Calculated properties

Task: estimate the DFT-r2SCAN result for GeNiZr (P6_3mc, No. 186).
Answer: ρλ along the c-axis 60.49 10⁻¹⁶ Ω m²